Computed values

| Formula | Space group | Case | Theory | Remark | Substitution energy [eV] |
|---|---|---|---|---|---|
| reidite (ZrSiO4) | I41/a | Ga substituting for Si, 1 in 10 | MS0 | doubtful: it includes the strain energy of another functional's geometry | 4.82 |
| hafnium molybdenum nitride HfMoN2 | P312 | vanadium at the molybdenum position (site 3 of 3), 1/9 substitution | PBEsol | - | -0.70 |